DFT results

Q: What does r2SCAN ΔSCF on r2SCAN+rVV10 geometries give for a surface Mo atom (bonded to 10 Mo, and to F of the adsorbate; level with the adsorbate-free surface's top heavy atom; one of 8 alike) beside the adsorbed product of the step WF5* → WF4* + F* (earlier: WF6 dissociates at its bond to F) on Mo(110) (clean surface) (coverage = 0.89/nm2) (remark: its lab check passed, but had no case like this; the product may have lower forms)?
A: The core-level Mo 3d5/2 binding energy (from the Fermi level, calibrated to one measured line) is 227.86 eV, the core-level Mo 3d5/2 binding-energy shift (relative to the substrate's own line) is -0.03 eV, the initial-state part of the Mo 3d5/2 shift (relative to the substrate's own line) is 0.08 eV and the final-state (screening) part of the Mo 3d5/2 shift (relative to the substrate's own line) is -0.11 eV.